Calculated properties

compound & symmetry & system & theory & remark & result \\
\hline
Cs$_{2}$CrF$_{5}$ & P4/mmm & - & r²SCAN & - & mean atomic volume 21.5 Å3/atom \\
Pb$_{5}$Sn$_{2}$Te$_{7}$ & Immm & - & r²SCAN & doubtful & average electron effective mass 0.14 m_0 \\
Ag$_{2}$B$_{2}$SSe$_{3}$ & P1 & P1 ordered phase, 50% dissimilar pairs & PET-OMat-S (machine-learned potential) & - & polycrystalline transverse sound velocity 2.064 km s⁻¹; Θ$_{D}$ (elastic) 260.8 K \\
V$_{7}$Ru & Im-3m & - & HISS & - & mean atomic volume 12.8 Å3/atom \\
Ti$_{4}$FeAu$_{3}$ & P4/mmm & biaxial ε$_{∥}$ = -1.5%, (110) plane & r²SCAN & - & mean atomic volume 15.6 Å3/atom \\
BaSr$_{2}$Zn$_{4}$ & Immm & - & HISS & - & calculated energy band gap 0.00 eV \\
ScPbIO6 & P312 & - & r²SCAN & doubtful: two programs disagree under PBEsol & imaginary refractive index (589 nm) 0.000 \\
Ca$_{2}$Pt$_{2}$Al & Immm & under uniaxial strain of -0.75% in the [001] direction & LDA & - & density of states N(E) averaged over approximately E$_{F}$ ± 0.2 eV 0.416 states/eV per atom \\
Np & P4/nmm & - & LDA (VWN) & doubtful: it includes the strain energy of another functional's geometry & ΔE relative to Pnma 93.18 meV atom⁻¹ \\
Si$_{2}$HCl$_{5}$ & P2$_{1}$/c & external pressure of 0.5 GPa & HSEsol & - & average electron effective mass 1.91 m_0 \\
Ca$_{2}$MgAg$_{4}$Ga$_{3}$ & P-4m2 & - & LDA & - & enthalpy of formation -0.32 eV per atom \\
Ta$_{4}$NbFe & C2/m & - & PBEsol & - & magnetic moment 0.02 μB/atom \\